{"formula": "In2Ga2B4AsP7", "sg": "P1, no. 1", "case": "ordered, space group P1, 25% unlike pairs", "xc": "PET-OMat-S (machine-learned potential)", "energy difference ΔE with respect to the P1 arrangement having 32% dissimilar-atom pairs [meV/atom]": 20.88}